At the r2SCAN level, SrRhAl6 (P4/mmm) shows a plasma energy ħω_p of 5.14 eV, a √⟨v_F²⟩ of 7.73 ×10⁵ m/s, a ρλ of 15.2 ×10⁻¹⁶ Ω m², a minimum plasma energy ħω_p of 3.93 eV, a maximum plasma frequency of 5.64 eV and a figure of merit ρλ along the optimal transport axis of 12.6 ×10⁻¹⁶ Ω m².
At the r²SCAN+rVV10 level, C₁₆H₁₅FN₂O₄ (P-1) shows a 2p-projected electron count per C site in the occupied bands of 2.6, an occupied C 2p band centre relative to the VBM of -5.39 eV, a 1s-projected electron count per H site in the occupied bands of 0.6, an occupied H 1s band centre relative to the VBM of -5.93 eV, a 2p-projected electron count per O site in the occupied bands of 4.3 and an occupied O 2p band centre relative to the VBM of -4.67 eV.
According to r2SCAN, Y₅O₄(TeO₃)₂Br₃ (C2/m) has an energy offset between the first and second valence bands of 0.00 eV.
According to r2SCAN, MgCuP (P6₃mc) has a second-order elastic constant C11 of 174 GPa, a second-order elastic constant C12 of 97.0 GPa, a second-order elastic constant C13 of 57.3 GPa, a second-order elastic constant C33 of 124 GPa and a second-order elastic constant C44 of 51.9 GPa.